Computed values

Q: What does B3LYP-D4/C-PCM with no outer waters give for the [Ba(C2H4O7P2)(H2O)4]²⁻ anion in water (distorted capped trigonal prismatic, singlet, ligand bound by 3 phosphoryl O, protonated at alcohol O; ligand, in any protonation state: 1-hydroxyethane-1,1-diphosphonate)?
A: The O–H bond length for the most positively charged H is 0.970 Å, the zero point energy E_ZP is 464.3 kJ mol⁻¹ and the coordination number of Ba is 7.

Q: What does B3LYP-D4/C-PCM with no outer waters give for aqueous [MnBr(H2O)5]⁺ (octahedral, sextet)?
A: The O–H bond length for the most positively charged H is 0.971 Å, the zero point energy E_ZP is 315.7 kJ mol⁻¹ and the coordination number of Mn is 6.

Q: What does B3LYP-D4/C-PCM with no outer waters give for the monocation [Fe(C5H8NO4)(OH)(H2O)3]⁺ in water solution (octahedral, sextet, ligand bound by 1 amine N and 1 carboxyl O, protonated at carboxyl O; ligand, in any protonation state: L-glutamate)?
A: The O–H bond length for the most positively charged H is 0.972 Å, the zero point energy E_ZP is 602.5 kJ mol⁻¹ and the coordination number of Fe is 6.

Q: What does B3LYP-D4/C-PCM with no outer waters give for the [Hf(C6H5O3)(OH)5]²⁻ anion in water (octahedral, singlet, ligand bound by 1 phenolic O; ligand, in any protonation state: maltolate)?
A: The O–H bond length for the most positively charged H is 0.967 Å, the zero point energy E_ZP is 423.7 kJ mol⁻¹ and the coordination number of Hf is 6.

Task: estimate the B3LYP-D4/C-PCM with no outer waters result for aqueous [Co(NO3)2(H2O)4]⁺ (octahedral, singlet, ligand bound by 2 O; ligand, in any protonation state: nitrate).
Answer: O–H bond length for the most positively charged H 0.975 Å, zero point energy E_ZP 362.7 kJ mol⁻¹ and coordination number of Co 6

Q: What does B3LYP-D4/C-PCM with no outer waters give for the aqueous species Sb(C2O4)(OH)4⁻ (octahedral, singlet, ligand bound by 2 carboxyl O; ligand, in any protonation state: oxalate)?
A: The O–H bond length for the most positively charged H is 0.972 Å, the zero point energy E_ZP is 208.7 kJ mol⁻¹ and the coordination number of Sb is 6.

Q: What does B3LYP-D4/C-PCM with no outer waters give for the aqueous species GeF2(OH)⁻ (S = 0 state in trigonal-pyramidal geometry)?
A: The O–H bond length for the most positively charged H is 0.970 Å, the zero point energy E_ZP is 40.9 kJ mol⁻¹ and the coordination number of Ge is 3.

Task: estimate the B3LYP-D4/C-PCM with no outer waters result for aqueous [MoO(SO4)(OH)(H2O)3] (distorted octahedral, doublet, ligand bound by 1 sulfuryl O; ligand, in any protonation state: sulfate).
Answer: O–H bond length for the most positively charged H 0.974 Å, zero point energy E_ZP 287.9 kJ mol⁻¹ and coordination number of Mo 6

Q: What does B3LYP-D4/C-PCM with no outer waters give for [Zn(C5H7NO4)(H2O)3] in aqueous solution (trigonal bipyramidal, singlet, ligand bound by 1 amine N and 1 carboxyl O; ligand, in any protonation state: L-glutamate)?
A: The O–H bond length for the most positively charged H is 0.972 Å, the zero point energy E_ZP is 534.9 kJ mol⁻¹ and the coordination number of Zn is 5.

Task: estimate the B3LYP-D4/C-PCM with no outer waters result for the monocation [Ce(C4H4O5)(H2O)6]⁺ in water solution (tricapped trigonal prismatic, doublet, ligand bound by 1 alcohol OH and 2 carboxyl O, protonated at coordinated alcohol O; ligand, in any protonation state: L-malate).
Answer: O–H bond length for the most positively charged H 0.970 Å, zero point energy E_ZP 598.9 kJ mol⁻¹ and coordination number of Ce 9

Q: What does B3LYP-D4/C-PCM with no outer waters give for the [TiO(C4H6O5)(H2O)4]²⁺ complex in water (distorted octahedral, singlet, ligand bound by 1 carboxyl O, protonated at alcohol O and carboxyl O ×2; ligand, in any protonation state: L-malate)?
A: The O–H bond length for the most positively charged H is 0.973 Å, the zero point energy E_ZP is 563.8 kJ mol⁻¹ and the coordination number of Ti is 6.

Q: What does B3LYP-D4/C-PCM with no outer waters give for [Ba(C2H4NO2)(OH)(H2O)6] in aqueous solution (distorted dodecahedral, singlet, ligand bound by 1 carboxyl O; ligand, in any protonation state: glycinate)?
A: The O–H bond length for the most positively charged H is 0.970 Å, the zero point energy E_ZP is 581.9 kJ mol⁻¹ and the coordination number of Ba is 8.

Task: estimate the B3LYP-D4/C-PCM with no outer waters result for aqueous [Sc(C10H12N2O8)(H2O)]⁻ (distorted pentagonal bipyramidal, singlet, ligand bound by 2 amine N and 4 carboxyl O; ligand, in any protonation state: ethylenediaminetetraacetate).
Answer: O–H bond length for the most positively charged H 0.970 Å, zero point energy E_ZP 690.3 kJ mol⁻¹ and coordination number of Sc 7

Task: estimate the B3LYP-D4/C-PCM with no outer waters result for [Sc(C6H4O2)(OH)(H2O)3] in aqueous solution (distorted octahedral, singlet, ligand bound by 2 phenolic O; ligand, in any protonation state: catecholate).
Answer: O–H bond length for the most positively charged H 0.971 Å, zero point energy E_ZP 446.1 kJ mol⁻¹ and coordination number of Sc 6

Q: What does B3LYP-D4/C-PCM with no outer waters give for aqueous [Mo(SO4)(H2O)5]⁺ (octahedral, quartet, ligand bound by 1 sulfuryl O; ligand, in any protonation state: sulfate)?
A: The O–H bond length for the most positively charged H is 0.974 Å, the zero point energy E_ZP is 374.1 kJ mol⁻¹ and the coordination number of Mo is 6.

Task: estimate the B3LYP-D4/C-PCM with no outer waters result for aqueous [In(C3H4N2)3(H2O)3]³⁺ (octahedral, singlet, ligand bound by 3 ring N, protonated at ring N ×3; ligand, in any protonation state: imidazole).
Answer: O–H bond length for the most positively charged H 0.973 Å, zero point energy E_ZP 773.9 kJ mol⁻¹ and coordination number of In 6

Q: What does B3LYP-D4/C-PCM with no outer waters give for [NbO(C2H3O2)(C2H4O2)(OH)2(H2O)] in aqueous solution (distorted octahedral, singlet, ligand bound by 2 carboxyl O, protonated at carboxyl O; ligand, in any protonation state: acetate)?
A: The O–H bond length for the most positively charged H is 0.971 Å, the zero point energy E_ZP is 437.9 kJ mol⁻¹ and the coordination number of Nb is 6.